Computed values

compound, system, theory, remark, net number of Pt atoms deposited per unit area per cycle at 200 °C [atoms/nm²], net number of Pt atoms deposited per unit area per cycle at 300 °C [atoms/nm²], net number of Pt atoms deposited per unit area per cycle at 400 °C [atoms/nm²]
thermal ALD of Pt from Pt(MeCp)(CH3)3 and H₂O₂ (precursor first) on Pt(111), "doses: 10 Pa for 2 s then 100 Pa for 10 s, with 5 s purges", a mean-field microkinetic model on rev-vdW-DF2 (worse than guessing on published processes), "this model missed its lab check; the model has no sink for the precursor's carbon, so any that stays limits growth; saturation is unsure, as dense layers rebuild the surface; self-limited growth", 1.8, 2.5, 2.5